* P-62m SrAs(10-10) on Fd-3m Ge(100): r2SCAN+rVV10 work of separation 1.62 J/m2, minimum interfacial distance 2.47 angstrom, interface dipole potential -1.78 eV